Simulation summary

4H-carborundum in P63mc, #186, Mo_{i} defect, 4H polytype, charge +3, spin 3/2, about C3v symmetry, nucleus: C with 4 Si at 1.76 to 1.89 Å, 4.02 Å from the atom with the most spin, mean of 3 alike
functional: PBEsol on HSE06 geometries
remark: the ground state is unsure
isotropic ¹³C hyperfine coupling constant: 2.98 MHz
anisotropic ¹³C HFC A_aniso (A∥ = A_iso + 2A_aniso): 1.04 MHz
spin density integrated over the atom's Voronoi cell: 0.027 electrons

C in Fd-3m, Si on C's site next to a vacancy of C, charge -1, spin 1/2, about C2h symmetry, nucleus: C with 4 C at 1.53 to 1.55 Å, 2.47 Å from the atom with the most spin, mean of 4 alike
functional: DD-PBE0 on HSE06 geometries
isotropic ¹³C hyperfine coupling constant: 5.99 MHz
anisotropic ¹³C HFC A_aniso (A∥ = A_iso + 2A_aniso): 1.99 MHz
spin density integrated over the atom's Voronoi cell: 0.013 electrons

aluminium nitride, Hf_{Al}-C_{N}, charge +1, spin 1/2, about C3v symmetry, nucleus: C with 3 Al at 1.97 Å and 1 Hf at 2.09 Å, part of the defect and with the most spin
functional: DD-PBE0 on HSE06 geometries
isotropic ¹³C hyperfine coupling constant: 55.0 MHz
anisotropic ¹³C HFC A_aniso (A∥ = A_iso + 2A_aniso): 58.9 MHz
spin density integrated over the atom's Voronoi cell: 0.650 electrons

zinc-blende InP in F-43m, C on P's site next to C on P's site, charge +1, spin 1/2, about Cs symmetry, nucleus: C with 1 C at 1.26 Å and 3 In at 2.34 to 2.57 Å, part of the defect, 5.12 Å from the atom with the most spin
functional: DD-PBE0 on HSE06 geometries
remark: this charge is never the stable one
isotropic ¹³C hyperfine coupling constant: -0.73 MHz
anisotropic ¹³C HFC A_aniso (A∥ = A_iso + 2A_aniso): 0.02 MHz
spin density integrated over the atom's Voronoi cell: -0.001 electrons

α-Al2O3 in R-3c, C on Al's site next to a vacancy of Al, charge +3, spin 5/2, about C1 symmetry, nucleus: C with 3 O at 1.28 to 1.29 Å, part of the defect, 6.87 Å from the atom with the most spin
functional: r2SCAN on HSE06 geometries
remark: in a test radical the isotropic part was over 25% off the all-electron value
isotropic ¹³C hyperfine coupling constant: -0.01 MHz
anisotropic ¹³C HFC A_aniso (A∥ = A_iso + 2A_aniso): 0.18 MHz

beta-trisilicon tetranitride in P63/m, #176, Hf_{Si}-C_{Si}, charge +1, spin 1/2, about C1 symmetry, nucleus: C with 3 N at 1.34 to 1.39 Å, part of the defect, 2.67 Å from the atom with the most spin
functional: r2SCAN on HSE06 geometries
remark: in a test radical the isotropic part was over 25% off the all-electron value
isotropic ¹³C hyperfine coupling constant: 0.24 MHz
anisotropic ¹³C HFC A_aniso (A∥ = A_iso + 2A_aniso): 0.78 MHz